cubic dirubidium selenide by the relaxation of a second structure type (r2SCAN) -> change in DFT band gap on going to the rutile structure -0.67 eV, volume difference of the rutile phase relative to the original structure 21.5 %
fluorite-type lanthanum dihydride by the relaxation of a second structure type (r2SCAN) -> change in DFT band gap on going to the rutile structure 0.00 eV, volume difference of the rutile phase relative to the original structure 11.2 %
fluorite-type scandium(II) hydride (Fm3̄m, no. 225) by the relaxation of a second structure type (r2SCAN) -> change in DFT band gap on going to the rutile structure 0.00 eV, volume difference of the rutile phase relative to the original structure 15.7 %
PdIn2 (Fm-3m) by the relaxation of a second structure type (r2SCAN) -> change in DFT band gap on going to the rutile structure 0.00 eV, volume difference of the rutile phase relative to the original structure 15.3 %
AuGa2 (Fm-3m) by the relaxation of a second structure type (r2SCAN) -> change in DFT band gap on going to the rutile structure 0.00 eV, volume difference of the rutile phase relative to the original structure 16.6 %
fluorite cadmium difluoride (Fm3̄m, no. 225) by the relaxation of a second structure type (r2SCAN) -> change in DFT band gap on going to the rutile structure -0.22 eV, volume difference of the rutile phase relative to the original structure 17.0 %